{"compound": "BaScP2O8", "space_group": "P-3m1, no. 164", "system": "neutral interstitial barium, vs. pure elements, 36 atoms/cell", "method": "SevenNet-l3i5 (machine-learned potential)", "formation energy E_f [eV]": -8.03}
{"compound": "Fe3PtNi2", "space_group": "Pmma", "method": "HISS", "net magnetization [μB/atom]": 1.89}
{"compound": "ScPdSi", "space_group": "P31m", "system": "neutral Sc interstitial, 27-atom cell, from the pure elements", "method": "BEEF-vdW", "remark": "doubtful: it includes the strain energy of another functional's geometry", "formation energy E_f [eV]": 3.62}
{"compound": "Rb2HOCl", "space_group": "P21/m, no. 11", "system": "(0 1 0) surface, 6.6 Å slab", "method": "HSE06", "IP [eV]": 5.25}
{"compound": "Ir-Co-Pt compound Ir2CoPt", "space_group": "R3m, no. 160", "system": "(11-20) surface, 4.0 Å slab", "method": "r2SCAN", "net magnetization [μB/atom]": 0.59}
{"compound": "hafnium palladium germanide Hf2PdGe2", "space_group": "P4/mbm, no. 127", "system": "aluminum substitutional on germanium, 1/12 substitution", "method": "HSE06", "energy of substitution [eV]": 0.16}
{"compound": "CaB2N3H13", "space_group": "P21/c", "system": "C substituting for N (site 3 of 3), 1 in 12", "method": "r2SCAN+D4", "net magnetic moment of the simulation cell (spin only) [μB]": 1, "highest spin moment of any atom [μB]": 0.458}
{"compound": "YIrAsO", "space_group": "P4/nmm, no. 129", "method": "r2SCAN+SOC", "electronic density of states near the Fermi level (within about 0.4 eV) [states/eV per atom]": 0.290}
{"compound": "Co-Pt compound Co5Pt4", "system": "thin film exposing the (110) face, ~11 Å thick ({100} of the parent cubic lattice), outermost Co replaced by Cu", "method": "PBEsol", "average nearest-neighbor distance ⟨d_NN⟩ [Å]": 2.499, "distance between the outermost atomic planes [Å]": 9.032, "shortest interatomic distance between a substituted site and the remainder of the film [Å]": 2.515}
{"compound": "Zr-Ti-Mo-Cu compound ZrTiMoCu", "space_group": "F-43m, no. 216", "system": "neutral antisite titanium on the molybdenum sublattice, simulation box of 32 atoms", "method": "BEEF-vdW", "electronic density of states near the Fermi level (within about 0.4 eV) [states/eV per atom]": 0.874}
{"compound": "Ga8P7As", "space_group": "P1, no. 1", "system": "neutral vacancy on the gallium sublattice (site 2 of 8), vs. pure elements, 32 atoms/cell", "method": "LDA", "remark": "doubtful: it includes the strain energy of another functional's geometry", "formation energy E_f [eV]": 4.37}
{"compound": "Hf-Sn compound Hf5Sn3", "space_group": "P63/mcm, no. 193", "system": "neutral interstitial tin, 32-atom supercell, Hf-rich conditions", "method": "BEEF-vdW", "remark": "doubtful", "formation energy E_f [eV]": 0.77}
{"compound": "zinc selenide ZnSe", "space_group": "R3m, no. 160", "system": "aluminum substitutional on zinc (site 1 of 3), 1/12 substitution", "experimental value": "undoped ZnSe (phase not stated): band gap 2.82 eV (direct (Γ), extrapolated to 0 K)", "method": "OFR2", "calculated maximum gap around the Fermi energy [eV]": 1.409, "calculated energy gap between occupied and unoccupied states [eV]": 0.000}
{"compound": "Zr4ZnGa", "space_group": "P4/mcc", "system": "neutral Zn-on-Zr antisite, 24-atom cell", "method": "r2SCAN", "avg. 1NN radial relaxation around the defect (+ outward, − inward) [Å]": 0.002, "maximum host-atom displacement [Å]": 0.056}
{"compound": "hafnium titanium oxide Hf3TiO8", "space_group": "P-43m, no. 215", "system": "neutral interstitial titanium, vs. pure elements, 24 atoms/cell", "method": "SevenNet-0 (machine-learned potential)", "formation energy E_f [eV]": 2.62}
{"compound": "titanium nickel silicide TiNi3Si4", "space_group": "Pmc21, no. 26", "system": "neutral vacancy on the silicon sublattice (site 4 of 4), simulation box of 32 atoms", "method": "LDA", "electronic density of states near the Fermi level (within about 0.4 eV) [states/eV per atom]": 0.466}
{"compound": "Ba-In-Bi compound Ba2In3Bi2", "space_group": "C2/m, no. 12", "system": "(1 0 0) surface, 11.5 Å slab", "method": "optB88-vdW", "calculated bandgap energy [eV]": 0.00}
{"compound": "KGeF3", "space_group": "P21/m, no. 11", "system": "(0 1 0) surface, 11.2 Å slab", "method": "PBEsol", "electron affinity (EA) [eV]": 1.82}
{"compound": "Sc-Au-Cu compound Sc3Au2Cu", "space_group": "P4/mmm, no. 123", "system": "(1 1 0) surface, 9.4 Å slab", "method": "HSE12s", "remark": "doubtful: it includes the strain energy of another functional's geometry", "surface energy γ [J m⁻²]": 1.29}
{"compound": "Nb-Cu-Al compound Nb2CuAl3", "space_group": "P63/mmc, no. 194", "system": "(10-10) surface, 4.4 Å slab", "method": "HSE06", "remark": "doubtful: the k-mesh, or the interpolation on it, may be too coarse", "workfunction [eV]": 4.20}
{"compound": "Ti6CN", "space_group": "P-31c, no. 163", "system": "neutral interstitial nitrogen, simulation box of 48 atoms", "method": "HSE06", "electronic density of states near the Fermi level (within about 0.4 eV) [states/eV per atom]": 0.521}
{"compound": "RuIr5", "space_group": "P4/mmm", "system": "(110) surface, 7.6 Å film", "method": "PBEsol", "workfunction [eV]": 5.56}
{"compound": "Sc-Co-Pd compound Sc5Co4Pd", "space_group": "P4/mmm, no. 123", "system": "(1 1 0) surface, 6.5 Å slab", "method": "r2SCAN+rVV10", "workfunction [eV]": 4.01}
{"compound": "Ba2Ag2S2Se", "space_group": "C2/m, no. 12", "system": "(0 0 1) surface, 5.9 Å slab", "method": "rev-vdW-DF2", "electron affinity (EA) [eV]": 3.04}